Simulation summary

## Zr2Ir3Ni3 [Pmmm]
BLYP results
DOS within ~0.4 eV of E_F: 0.822 states/eV per atom

## InGaSSe2, two-dimensional crystal
LAK results
remark: doubtful
valence band maximum below the vacuum level: 4.82 eV